Calculated properties

crystal; symmetry; case; method; median mean free path of heat carriers [nm]; median speed of heat-carrying phonons [km s⁻¹]; median lifetime of heat-carrying phonons [ps]
La3FeO6; Cmc21; at 600 K; r2SCAN+U; 21; 2.6; 5.7
Ni3O4; Cmmm; at 300 K; r2SCAN+U; 59; 3.8; 14
HfY₂S₅; Pnma; at 600 kelvin; r²SCAN; 17; 2.8; 6.1
MoMgCa₂O₆; P2₁/c; at 300 kelvin; r²SCAN; 33; 3.8; 7.5
ZrMn₂Ge₄O₁₂; P4/nbm; at 600 kelvin; r2SCAN+U; 14; 3.2; 3.6
B₈O; Pm; at 300 kelvin; r²SCAN; 420; 8.1; 39
Ga₂BaGeSe₆; P1; at 600 kelvin; r2SCAN+rVV10; 6.9; 1.8; 3.4
KLaPdO3; C2/m; at 300 K; r²SCAN; 33; 2.9; 11
SnGaAgSe₄; I4̄; at 600 kelvin; r2SCAN+rVV10; 29; 1.6; 16
Sr₅N₂Se₂; C2/m; at 300 kelvin; r2SCAN+rVV10; 21; 2.6; 7.3
AlLa₃O₆; Cmc2₁; at 300 kelvin; r²SCAN; 37; 2.7; 11
IrCoAgF₆; P3̄1c; at 300 kelvin; r2SCAN+U; 8.7; 1.6; 5.1